Calculated properties

Task: estimate the r2SCAN result for zinc-blende HgSe ((001)-plane biaxial strain: +1.2%).
Answer: ΔE vs. the undeformed cell 0.818 meV atom⁻¹ and average in-plane normal stress (+ tensile, − compressive) 0.395 GPa

Task: estimate the r2SCAN result for Hf₂ZrTi₂N₅ (space group Imm2) (+1.6% biaxial strain parallel to (100), zero out-of-plane strain).
Answer: electronic density of states near the Fermi level (within about 0.2 eV) 0.401 states/eV per atom, ΔE vs. the undeformed cell 10.96 meV atom⁻¹ and average in-plane normal stress (+ tensile, − compressive) 10.01 GPa

Task: estimate the HSE06@PBE result for InGa₄AlN₆ (space group Cm) ((010)-plane biaxial strain: +2%).
Answer: calculated minimum direct energy gap 2.430 eV

Q: What does PBEsol give for TiSiC₂ (space group P6₃mc) ((0001)-plane biaxial strain: +1.5%)?
A: The ΔE vs. the undeformed cell is 6.107 meV atom⁻¹ and the average in-plane normal stress (+ tensile, − compressive) is 5.691 GPa.